Computed values

| crystal | space group | case | method | surface energy γ [J/m2] |
|---|---|---|---|---|
| Y₅SnSe₄(100) surface | #87 | thickness t = 4.6 Å | SevenNet-0 (machine-learned potential) | 0.75 |